Calculated properties

| compound | symmetry | method | atomic volume [Å³/atom] |
|---|---|---|---|
| AgAl3 | C2/m | GGA-PBE | 16.9 |
| TiZrBa2O6 | P4/mmm, #123 | GGA-PBEsol | 13.6 |
| TiHfSrBaO6 | P4/nmm, #129 | r²SCAN | 13.4 |
| ZrHgS3 | R-3c, #167 | GGA-PBE | 23.0 |